Calculated properties

Formula	Space group	Method	B0 [GPa]
Ba2HfMoO6	P4/mmm, No. 123	r2SCAN+U	174
CsNaO	R-3m	r2SCAN+rVV10	21
LuMgBC2	Cm	r²SCAN	109
Cs2NaAlF6	Fm-3m, No. 225	r²SCAN	44